DFT results

We ran r2SCAN+rVV10//rev-vdW-DF2 on the H-transfer step from adsorbed CH3C(C)CHC(C)CH2 to the Ru(0001) surface, CH3C(C)CHC(C)CH2* → CH3C(C)CHC(C)CH* + H* (remark: the same calculation in rev-vdW-DF2 missed its lab check) and found that its reaction barrier measured from the adsorbed reactant is 0.77 eV. We ran RPBE//rev-vdW-DF2 on the reaction Al(CH3)Cl2* → AlCl2* + CH3* on Al/Rh-terminated RhAl(110) and found that its reaction barrier measured from the adsorbed reactant is 0.26 eV and its apparent activation barrier, referenced to the gas-phase reactant is -0.50 eV. When dissociation of adsorbed cyclo[CCHCHCHCH] into cyclo[CCCHCHCH]* and H* on Mo(110) is calculated with r2SCAN+rVV10//rev-vdW-DF2 (remark: the same calculation in rev-vdW-DF2 missed its lab check), the reaction barrier measured from the adsorbed reactant is 0.59 eV. When the reaction SiCl2CH2CHCH2* → SiClCH2CHCH2* + Cl* on Si-terminated NiSi2(111) is calculated with RPBE//rev-vdW-DF2, the reaction barrier measured from the adsorbed reactant is 0.73 eV. We ran r2SCAN+rVV10//rev-vdW-DF2 on the loss of one I atom from adsorbed CoI2 to the Al/Co-terminated CoAl(110) surface, leaving CoI* and I* (remark: the same calculation in rev-vdW-DF2 missed its lab check; the energy of spin polarization is rev-vdW-DF2's; may be too high, as its change with spin is borrowed; the slab's lower magnetic state isn't used) and found that its reaction barrier measured from the adsorbed reactant is 0.47 eV. We ran RPBE//rev-vdW-DF2 on the elementary step CH2N* + * → HCN* + H* on CoSi2(111) with Si termination and found that its reaction barrier measured from the adsorbed reactant is 1.31 eV. We ran r2SCAN+rVV10//rev-vdW-DF2 on the reaction Rh(acac)3* → Rh(CH3C(O)CHC(CH2)O)(acac)2* + H* on Rh(111) precovered with 2.5 CH3 per nm² (1.57 nm² cell, acac: acetylacetonate) (remark: the same calculation in rev-vdW-DF2 missed its lab check on clean surfaces' barriers; the search may have missed a lower arrangement of the layer; the slab's lower magnetic state isn't used) and found that its reaction barrier measured from the adsorbed reactant is 0.41 eV and its change in transition-state energy from the clean surface, with both energies relative to the gas is 0.49 eV. We ran rev-vdW-DF2 on SiCl2CH3* → CH3* + SiCl2* on Ni(111) (remark: this method missed its lab check) and found that its reaction barrier measured from the adsorbed reactant is 0.75 eV. When the reaction P2* → 2 P* on Ru/Si-terminated CsCl-type RuSi(110) is calculated with optB88-vdW//rev-vdW-DF2 (remark: the same calculation in rev-vdW-DF2 missed its lab check), the reaction barrier measured from the adsorbed reactant is 0.41 eV. We ran r2SCAN+rVV10//rev-vdW-DF2 on the elementary step Rh(CH2CHCH2)2(CH2CCH2)* → Rh(CH2CHCH2)2* + CH2CCH2* on Si-terminated RhSi(011) in the MnP structure (b < a < c setting) (remark: the same calculation in rev-vdW-DF2 missed its lab check) and found that its reaction barrier measured from the adsorbed reactant is 0.71 eV. When the dissociation of adsorbed SiF into adsorbed F and Si on Ir(111) is calculated with r2SCAN+rVV10//rev-vdW-DF2 (remark: the same calculation in rev-vdW-DF2 missed its lab check), the reaction barrier measured from the adsorbed reactant is 2.27 eV. We ran optB88-vdW//rev-vdW-DF2 on the reaction CH2NH* → CHNH* + H* on Si-terminated ZrSi2(021) (axes c < a < b) (remark: the same calculation in rev-vdW-DF2 missed its lab check) and found that its reaction barrier measured from the adsorbed reactant is 0.98 eV and its apparent activation barrier, referenced to the gas-phase reactant is -0.93 eV. We ran r2SCAN+rVV10//rev-vdW-DF2 on the elementary step AlFI* + * → AlF* + I* on Al3Ta(110) with Al termination (remark: the same calculation in rev-vdW-DF2 missed its lab check; the saddle has no imaginary mode on a rigid slab) and found that its reaction barrier measured from the adsorbed reactant is 0.68 eV. We ran optB88-vdW//rev-vdW-DF2 on the Cl-transfer step from adsorbed BCl2 to the Co(0001) surface, BCl2* → BCl* + Cl* (remark: the same calculation in rev-vdW-DF2 missed its lab check; the saddle has no imaginary mode on a rigid slab; the saddle is mainly another motion than the bond's breaking) and found that its reaction barrier measured from the adsorbed reactant is 0.02 eV. We ran rev-vdW-DF2 on the dissociation of adsorbed C2 into 2 C adatoms on Si-terminated Mo3Si(110) (remark: this method missed its lab check) and found that its reaction barrier measured from the adsorbed reactant is 1.71 eV. When SiCl3(ads) → SiCl2(ads) + Cl(ads) on Si-terminated tetragonal WSi2(112) is calculated with RPBE//rev-vdW-DF2, the reaction barrier measured from the adsorbed reactant is 0.62 eV. We ran RPBE//rev-vdW-DF2 on the reaction Ti(CH3CH(CH3)O)3(CH3C(CH3)O)* → Ti(CH3CH(CH3)O)3* + CH3C(CH3)O* on N/Ti-terminated TiN(100) and found that its reaction barrier measured from the adsorbed reactant is 0.99 eV. When the reaction MoOI4* → MoI4* + O* on Si-terminated tetragonal MoSi2(112) is calculated with r2SCAN+rVV10//rev-vdW-DF2 (remark: the same calculation in rev-vdW-DF2 missed its lab check; the surface itself rearranges; an earlier saddle may be higher), the reaction barrier measured from the adsorbed reactant is 0.33 eV. When the breakup of surface-bound CCCCC into adsorbed CCCC and a C adatom on the Si-terminated (011) face of PtSi (unit cell edges b < a < c) is calculated with RPBE//rev-vdW-DF2 (remark: a much lower path may exist), the reaction barrier measured from the adsorbed reactant is 2.35 eV. We ran optB88-vdW//rev-vdW-DF2 on the elementary step SiHCl* + * → SiCl* + H* on TaSi2(10-12) with Si termination (remark: the same calculation in rev-vdW-DF2 missed its lab check) and found that its reaction barrier measured from the adsorbed reactant is 0.03 eV. When dissociation of adsorbed C2H2 into 2 adsorbed CH on the Hf/N-terminated HfN(100) surface is calculated with rev-vdW-DF2 (remark: this method missed its lab check; the program warned about an electronic state), the reaction barrier measured from the adsorbed reactant is 2.51 eV and the apparent activation barrier, referenced to the gas-phase reactant is 0.72 eV. When the H-transfer step from adsorbed CH3CHCH2 to the Cu(111) surface, CH3CHCH2* → CH3CCH2* + H* is calculated with optB88-vdW//rev-vdW-DF2 (remark: the same calculation in rev-vdW-DF2 missed its lab check), the reaction barrier measured from the adsorbed reactant is 1.46 eV and the apparent activation barrier, referenced to the gas-phase reactant is 0.99 eV. When the reaction Mo(NH)Cl3* → Mo(NH)Cl2* + Cl* on Mo/N-terminated β-Mo2N(001) is calculated with optB88-vdW//rev-vdW-DF2 (remark: the same calculation in rev-vdW-DF2 missed its lab check; the program warned about an electronic state), the reaction barrier measured from the adsorbed reactant is 0.45 eV. When SiH2N(CH3)2* → N(CH3)2* + SiH2* on Si-terminated C54-TiSi2(111) is calculated with RPBE//rev-vdW-DF2, the reaction barrier measured from the adsorbed reactant is 0.59 eV.